{"compound": "tetragonal Al2Cu", "space_group": "I4/mcm", "system": "iodine trapped by the aluminum vacancy, I adjacent to 4 Cu and 11 Al", "method": "r²SCAN+rVV10 on rescaled r²SCAN geometries", "remark": "not checked against measurements; the small cell strains the interstitial, raising its energy", "binding energy of interstitial iodine to the vacancy excluding ZPE (positive for attraction) [eV]": 3.30, "E_b(I–vacancy) for interstitial I (positive = bound, incl. r²SCAN ZPE) [eV]": 3.31}